crystal; symmetry; case; functional; remark; result; measured
Cl6 Pd1 Tl2; Fm-3m; -; DFT-PBEsol; -; "calculated widest gap near the Fermi level 0.908 eV; calculated gap between filled and empty levels 0.908 eV"; -
MgZnSiO4; C2/m; -; r2SCANh; -; "calculated widest gap near the Fermi level 4.979 eV; calculated gap between filled and empty levels 4.979 eV"; -
Al1 Cr1 F6; R-3; neutral copper interstitial defect (Cu(i)), supercell of 32 atoms; hybrid DFT (HSE06); -; "calculated widest gap near the Fermi level 2.605 eV; calculated gap between filled and empty levels 0.000 eV; net spin moment of the cell 13 μB; largest spin moment on one atom 2.828 μB"; -
BaNi2As2O8; R-3; In substituting for Ni, 1 in 8; r2SCANh; doubtful: the moment doesn't fit the electron count, so bands are partly filled on this k-mesh; "calculated widest gap near the Fermi level 3.547 eV; calculated gap between filled and empty levels 0.000 eV; net spin moment of the cell 13.25 μB; largest spin moment on one atom 1.737 μB"; -
fergusonite LuNbO4; -; ruthenium replacing niobium (RuNb), 25% Ru doping; r2SCAN0; -; "calculated widest gap near the Fermi level 3.063 eV; calculated gap between filled and empty levels 3.063 eV; net spin moment of the cell 1 μB; largest spin moment on one atom 0.709 μB"; -
Ga2 Ru1; Fddd; indium replacing gallium (InGa), substituted fraction x = 1/32; HSE12s+SOC; -; "calculated widest gap near the Fermi level 0.451 eV; calculated gap between filled and empty levels 0.451 eV"; undoped Ga2 Ru1 (Fddd): optical gap 0.85 eV (298 K)
Al3 As8 In5; P222; neutral antisite aluminum on the indium sublattice (AlIn) (site 3 of 4), supercell of 32 atoms; GW (G0W0 from PBE); -; "calculated widest gap near the Fermi level 1.134 eV; calculated gap between filled and empty levels 1.134 eV"; -
Cs2 Ge1 I4; I4/mmm; neutral antisite iodine on the germanium sublattice (IGe), supercell of 35 atoms; hybrid DFT (HSE06); -; "calculated widest gap near the Fermi level 1.841 eV; largest spin moment on one atom 0.807 μB"; -